Computed values

r²SCAN gives the (110) facet of CsPdCl₃ [Ibam] (8.3 Å thick film) a surface energy of 0.18 J/m².